At the r2SCAN+rVV10 level, CsLiSeO₄(110) surface (F4̄3m, cubic) (5.8 Å thick) shows an ionization potential of 6.0 eV.
At the HSE06 level, Sc₃MnNi₂(110) surface (P4/mmm, tetragonal) (6.6 Å thick) (remark: doubtful: it includes the strain energy of another functional's geometry) shows a specific surface energy of 1.4 J/m^2.
According to LDA, NaAgAlBS4 (C2) (remark: doubtful: it includes the strain energy of another functional's geometry) has a mixing energy relative to Ag₂AlBS₄ and Na₂AlBS₄ in the I4̄ structure of 41.43 meV/atom.
At the rVV10 level, a sheet of PoBiBr (P3m1) (2 layers) shows an orientationally averaged effective hole mass (harmonic average) of 0.354 mₑ.
At the LDA level, RbTlS(110) surface (C2/m, monoclinic) (16.8 Å thick) shows an ionization potential of 3.7 eV.
According to PBEsol, TaCu₅ (P4/mmm, tetragonal) has a second-order elastic constant C33 of 189.9 GPa, a second-order elastic constant C44 of 113.6 GPa, a VRH Poisson's ratio of 0.358, a polycrystalline longitudinal sound velocity of 4.706 km/s, a transverse sound velocity v_t of the polycrystalline aggregate of 2.212 km/s and a θ_D from elastic constants of 320.0 K.
According to HISS, Ca₂Pd₆Si(0001) surface (R3̄m, rhombohedral) (15.1 Å thick) (remark: doubtful: it includes the strain energy of another functional's geometry) has a specific surface energy of 1.2 J/m^2.
At the r²SCAN level, a neutral Nb vacancy (VNb) in a sheet of PtNb₂S₆ (calculated in a cell of 27 atoms) shows a thickness between the outermost atoms of 3.762 Å, a mean outward relaxation of the nearest neighbours around the defect of 0.029 Å and a maximum host-atom displacement Δr_max of 1.591 Å.